{"compound": "SrAl2Te4", "space_group": "P4/nbm", "method": "PBEsol", "wavenumber of the lowest-lying optical phonon at the Brillouin zone centre (negative if imaginary) [cm-1]": 39.86, "mean electronic dielectric constant ε∞": 7.899, "direction-averaged n(0)": 2.811}
{"compound": "Ca3ZnO4", "space_group": "Pm-3m", "method": "AM05", "V/N [Å^3/atom]": 12.8}
{"compound": "YNbO4", "space_group": "P2/c", "system": "ε_[100] = +2.4%, uniaxial", "method": "HSE06", "wavenumber of the lowest-lying optical phonon at the Brillouin zone centre (negative if imaginary) [cm-1]": 141.3}
{"compound": "K4Pd2S5O", "space_group": "Cm", "method": "PBEsol", "remark": "doubtful", "average electron effective mass [m0]": 3.92}
{"compound": "Pd9AlIn2", "space_group": "Immm", "system": "+1.6% biaxial strain in the (001) plane", "method": "PBEsol", "V/N [Å^3/atom]": 15.4}
{"compound": "Cs4BeSb2", "space_group": "R-3m", "method": "HSE06", "K0 [GPa]": 11}
{"compound": "YAuLi", "space_group": "Cm", "method": "PBEsol", "V/N [Å^3/atom]": 19.9}
{"compound": "zinc-blende InP", "space_group": "F-43m", "system": "+1.8% shear strain between [001] and [110]", "method": "PBEsol", "elastic strain energy [meV per atom]": 1.112, "tangential stress [GPa]": 0.782}